Computed values

## Ba3Nb6Si4O26 (space group P31m)
Meep, on r2SCAN with the gap of HSE06 results
WGP extinction ratio at 193 nm: 39.0 dB
WGP transmittance at 193 nm: 28 %

## SrHoNiH5 (space group Pbcm)
Meep, on r2SCAN with the gap of HSE06 results
WGP extinction ratio at 193 nm: 33.6 dB
WGP transmittance at 193 nm: 28 %

## ordered Pd2OBr0.25Cl1.75 (space group Pmm2)
Meep, on r2SCAN with the gap of HSE06 results
WGP extinction ratio at 193 nm: 60.2 dB
WGP transmittance at 193 nm: 28 %

## ZnRh2O4 (space group Fd-3m)
Meep, on r2SCAN with the gap of HSE06 results
WGP extinction ratio at 193 nm: 10.3 dB
WGP transmittance at 193 nm: 20 %

## SrCu2S2 (space group P-3m1)
Meep, on r2SCAN with the gap of HSE06 results
WGP extinction ratio at 193 nm: 36.9 dB
WGP transmittance at 193 nm: 28 %

## Pb2AlTaO6 (space group Fm-3m), gap: HSE06, wavelength: 193, period: 100, width: 30, height: 150
an index that was given by hand results
remark: with an index that was given by hand
WGP extinction ratio at 193 nm: 51.8 dB
WGP transmittance at 193 nm: 27 %
film n at 193 nm: 2.24
film k at 193 nm: 1.18

## Ge4SiO4TeSe5 (space group C2221)
Meep, on r2SCAN with the gap of HSE06 results
WGP extinction ratio at 193 nm: 51.3 dB
WGP transmittance at 193 nm: 27 %

## CsPt2S3 (space group R-3m), gap: G0W0, wavelength: 193, period: 100, width: 30, height: 150
Meep, on r2SCAN with the gap of G0W0 from r2SCAN results
WGP extinction ratio at 193 nm: 41.1 dB
WGP transmittance at 193 nm: 29 %

## Y2Ag7O2IBr7Cl (space group I4mm)
Meep, on r2SCAN with the gap of HSE06 results
WGP extinction ratio at 193 nm: 35.9 dB
WGP transmittance at 193 nm: 29 %

## Ba2Sr2Al2TaNbO12 (space group Pmmm)
Meep, on r2SCAN with the gap of HSE06 results
WGP extinction ratio at 193 nm: 40.1 dB
WGP transmittance at 193 nm: 27 %

## SrBi2O4 (space group Pbam)
Meep, on r2SCAN+rVV10 with the gap of HSE06 results
WGP extinction ratio at 193 nm: 51.3 dB
WGP transmittance at 193 nm: 28 %

## TlGa3Al4I16 (space group P2)
Meep, on r2SCAN with the gap of HSE06 results
WGP extinction ratio at 193 nm: 42.6 dB
WGP transmittance at 193 nm: 29 %

## KNi2Ir3S8 (space group C2/m), gap: HSE06, wavelength: 193, period: 100, width: 30, height: 150
Meep, on r2SCAN results
WGP extinction ratio at 193 nm: 33.3 dB
WGP transmittance at 193 nm: 27 %

## Ag3GeS4 (space group I-42m)
Meep, on r2SCAN+rVV10 results
WGP extinction ratio at 193 nm: 37.4 dB
WGP transmittance at 193 nm: 26 %

## FePdP (space group P-62m)
Meep, on r2SCAN results
WGP extinction ratio at 193 nm: 28.2 dB
WGP transmittance at 193 nm: 28 %

## Ge4SiO4Se6 (space group I-4)
Meep, on r2SCAN with the gap of HSE06 results
WGP extinction ratio at 193 nm: 33.1 dB
WGP transmittance at 193 nm: 29 %

## Bi2Sn2O7 (bismuth stannate) (space group I-42d), gap: HSE06, wavelength: 193, period: 100, width: 30, height: 150
Meep, on r2SCAN with the gap of HSE06 results
WGP extinction ratio at 193 nm: 38.7 dB
WGP transmittance at 193 nm: 20 %

## KPt2S3 (space group R-3m), gap: HSE06, wavelength: 193, period: 100, width: 30, height: 150
an index that was given by hand results
remark: with an index that was given by hand
WGP extinction ratio at 193 nm: 53.3 dB
WGP transmittance at 193 nm: 28 %
film n at 193 nm: 2.23
film k at 193 nm: 1.15

## BiInSe2 (space group C2), gap: HSE06, wavelength: 193, period: 100, width: 30, height: 150
Meep, on r2SCAN with the gap of HSE06 results
WGP extinction ratio at 193 nm: 20.3 dB
WGP transmittance at 193 nm: 28 %

## Ca2GeSe4 (space group Pnma)
Meep, on r2SCAN with the gap of HSE06 results
WGP extinction ratio at 193 nm: 29.5 dB
WGP transmittance at 193 nm: 27 %

## Ta3CN (space group R3m), gap: HSE06, wavelength: 193, period: 100, width: 30, height: 150
Meep, on PBEsol results
WGP extinction ratio at 193 nm: 26.4 dB
WGP transmittance at 193 nm: 29 %

## BaZn3GeN4 (space group Cm)
Meep, on r2SCAN with the gap of HSE06 results
WGP extinction ratio at 193 nm: 36.9 dB
WGP transmittance at 193 nm: 23 %

## ordered Sn0.25Ge0.75Te (space group R3m)
Meep, on r2SCAN+rVV10 with the gap of HSE06 results
WGP extinction ratio at 193 nm: 11.8 dB
WGP transmittance at 193 nm: 28 %

## SiSeS (space group C2/m)
Meep, on r2SCAN with the gap of HSE06 results
WGP extinction ratio at 193 nm: 39.8 dB
WGP transmittance at 193 nm: 19 %

## CaAgI3 (space group R-3)
Meep, on r2SCAN with the gap of HSE06 results
WGP extinction ratio at 193 nm: 35.8 dB
WGP transmittance at 193 nm: 26 %

## L-SbOF (space group Pnma), gap: HSE06, wavelength: 193, period: 100, width: 30, height: 150
Meep, on r2SCAN with the gap of HSE06 results
WGP extinction ratio at 193 nm: 39.6 dB
WGP transmittance at 193 nm: 29 %

## LuBiCl6 (space group C2), gap: HSE06, wavelength: 193, period: 100, width: 30, height: 150
Meep, on PBEsol with the gap of HSE06 results
WGP extinction ratio at 193 nm: 43.8 dB
WGP transmittance at 193 nm: 28 %

## Cd2Te3I4 (space group P-3m1)
Meep, on r2SCAN+D4 with the gap of HSE06 results
WGP extinction ratio at 193 nm: 27.3 dB
WGP transmittance at 193 nm: 28 %

## Mg7CrSn4N12 (space group Pmn21)
Meep, on r2SCAN with the gap of HSE06 results
WGP extinction ratio at 193 nm: 39.7 dB
WGP transmittance at 193 nm: 26 %

## Na3PSe4 (sodium tetraselenophosphate) (space group P-421c)
Meep, on r2SCAN+rVV10 with the gap of HSE06 results
WGP extinction ratio at 193 nm: 28.8 dB
WGP transmittance at 193 nm: 30 %

## CaAl2C2 (space group P63/mmc)
Meep, on r2SCAN with the gap of HSE06 results
WGP extinction ratio at 193 nm: 32.5 dB
WGP transmittance at 193 nm: 22 %

## Gd2Y2O4TeF2 (space group R-3m)
Meep, on r2SCAN with the gap of HSE06 results
WGP extinction ratio at 193 nm: 35.4 dB
WGP transmittance at 193 nm: 22 %